Calculated properties

HgSiNP (P3m1, #156) (uniaxial [11-20] strain of -0.75%) was studied in GGA-PBE, where its mean transverse strain equals 0.177 %.
Within PBE+D3(BJ), VSnS3Se (P3m1, #156) (uniaxial [1-100] strain of -1.2%) is found to have a mean transverse strain of 0.377 %.
Ti2CN (R-3m, #166) (uniaxial [1-100] strain of -1.2%) was studied in GGA-PBE, where its mean transverse strain equals 0.261 %.
Within GGA-PBEsol, Ni5AuSn2 (Amm2, #38) (uniaxial [010] strain of -3%) is found to have a mean transverse strain of 1.069 %.
Within GGA-PBE, NiAs-type AuSn (uniaxial [1-100] strain of -1%) is found to have a mean transverse strain of 0.447 %.
Pt2Te3 (R-3m, #166) (uniaxial [0001] strain of +2.4%) was studied in PBE+D3(BJ), where its mean transverse strain equals -0.494 %.
Cd2SeTe (R-3m) (+1.2% uniaxial strain along [0001]) was studied in GGA-PBEsol, where its mean transverse strain equals -0.411 %.
CdHgAsBr (R3m, #160) (uniaxial [0001] strain of -1.2%) was studied in GGA-PBEsol, where its mean transverse strain equals 0.254 %.
Within GGA-PBE, In2AlP3 (P3m1, #156) (uniaxial [0001] strain of -1.6%) is found to have a mean transverse strain of 0.359 %.
α-germanium telluride (R3m, #160) (uniaxial [11-20] strain of +0.5%) was studied in GGA-PBEsol, where its mean transverse strain equals -0.144 %.
w-boron nitride (uniaxial [1-100] strain of +2.4%) was studied in GGA-PBE, where its mean transverse strain equals -0.209 %.
Within GGA-PBEsol, Mn3ZnF8 (P-42m, #111) (uniaxial [001] strain of +1.2%) is found to have a mean transverse strain of -0.372 %.
Within GGA-PBEsol, TiWCN (P3m1) (-2% uniaxial strain along [0001]) is found to have a mean transverse strain of 0.275 %.
CaCu2O2 (I41/amd, #141) (uniaxial [110] strain of -1.6%) was studied in r²SCAN, where its mean transverse strain equals 0.451 %.
ordered Hf0.5Ti0.5S0.5Se1.5 (P3m1, #156) (uniaxial [11-20] strain of +1.5%) was studied in PBE+D3(BJ), where its mean transverse strain equals -0.276 %.
Within GGA-PBEsol, TaCr3Si4 (R3) (+2% uniaxial strain along [0001]) is found to have a mean transverse strain of -0.546 %.
ordered Sc0.5Ga0.5N (R-3m, #166) (uniaxial [0001] strain of -1.5%) was studied in GGA-PBE, where its mean transverse strain equals 0.273 %.
Within GGA-PBEsol, ordered HgSe0.5Te0.5 (P3m1, #156) (uniaxial [11-20] strain of +2%) is found to have a mean transverse strain of -0.747 %.
Within GGA-PBEsol, Li4AsH (I41/a) (-1.5% uniaxial strain along [001]) is found to have a mean transverse strain of 0.456 %.
Ti2Si3C5 (P3m1, #156) (uniaxial [0001] strain of +0.5%) was studied in GGA-PBEsol, where its mean transverse strain equals -0.118 %.
Within GGA-PBE, HCdOCl (P63mc, #186) (uniaxial [11-20] strain of -1.2%) is found to have a mean transverse strain of 0.455 %.
Within GGA-PBE, Cd6HgTe7 (R3m, #160) (uniaxial [0001] strain of -1.5%) is found to have a mean transverse strain of 0.422 %.
NbMoSSe3 (P3m1) (+2% uniaxial strain along [1-100]) was studied in PBE+D3(BJ), where its mean transverse strain equals -0.394 %.
ordered Ga0.5In0.5P0.5Sb0.5 (R3m, #160) (uniaxial [0001] strain of +1.6%) was studied in GGA-PBEsol, where its mean transverse strain equals -0.315 %.
Within GGA-PBE, LaLuAl2O6 (I-42m, #121) (uniaxial [110] strain of +2%) is found to have a mean transverse strain of -0.507 %.
Within GGA-PBE, ordered Ga0.5Al0.5Bi (P-4m2, #115) (uniaxial [001] strain of -1%) is found to have a mean transverse strain of 0.325 %.
Within PBE+D3(BJ), 3R-tungsten disulfide (uniaxial [11-20] strain of -0.8%) is found to have a mean transverse strain of 0.163 %.
Within GGA-PBE, ordered In0.75Ga0.25P (R3m, #160) (uniaxial [0001] strain of +2%) is found to have a mean transverse strain of -0.398 %.
Within GGA-PBEsol, PdCoOSe (R3m, #160) (uniaxial [0001] strain of -0.75%) is found to have a mean transverse strain of 0.365 %.
calcium nitride chloride (R-3m, #166) (uniaxial [0001] strain of -2%) was studied in GGA-PBEsol, where its mean transverse strain equals 0.380 %.
Within GGA-PBEsol, CoNiCu (I4mm, #107) (uniaxial [110] strain of -1%) is found to have a mean transverse strain of 0.387 %.
Ba2TiSnO6 (P4/mmm, #123) (uniaxial [110] strain of +4.5%) was studied in r²SCAN, where its mean transverse strain equals -0.915 %.